{"formula": "vacancy-ordered double perovskite cesium tin(IV) chloride", "xc": "HSEsol", "theoretical widest gap near the Fermi level [eV]": 3.890, "theoretical gap between filled and empty levels [eV]": 3.890, "experimental value": "band gap = 3.9 eV (vacancy-ordered double perovskite)"}